First-principles data

Formula & Case & Theory & Remark & Result \\
\hline
a-InGaZnO₄ (low density, 4.75 g/cc) & Ga atom (with a share of the trapped electrons; neighbours O at 1.85, 1.88 and 2.02 Å; nearest metal In at 2.88 Å; 1.4 Å from the defect) at an O vacancy (charge 0; the missing O was bonded to 2 In and 1 Ga; nearest metals Ga at 1.4 Å, In at 1.7 Å, In at 2.3 Å, Ga at 3.3 Å and Zn at 3.8 Å) & LAK ΔSCF on r2SCAN geometries & not checked against measurements; a learned potential made the glass & core-level Ga 2p binding-energy shift (relative to its element's mean in the defect-free film) -0.27 eV \\
am-Ga₂O₃ & Ga atom (neighbours O at 1.83, 1.84 and 1.85 Å; H at 1.61 Å; nearest metal Ga at 2.91 Å; 1.61 Å from the defect) at an O vacancy holding one H (charge +1; as H on metal; the missing O was bonded to 3 Ga; nearest metals Ga at 1.7 Å, Ga at 1.9 Å, Ga at 2.1 Å, Ga at 3.3 Å and Ga at 3.4 Å) & HSE06 ΔSCF on r2SCAN geometries & not checked against measurements; a learned potential made the glass; without the cell's charged background, about 0.2 eV higher per unit of positive charge & core-level Ga 2p binding-energy shift (relative to its element's mean in the defect-free film) 0.09 eV \\
GaN & O-on-N substitution (O_N), charge +1, atom: Ga with 3 N at 1.92 Å and 1 O at 2.03 Å, 2.0 Å from the defect & HSE06 ΔSCF on r2SCAN geometries & such values missed their lab check, which had only other elements & core-level Ga 2p binding-energy shift (relative to the perfect crystal) 0.93 eV \\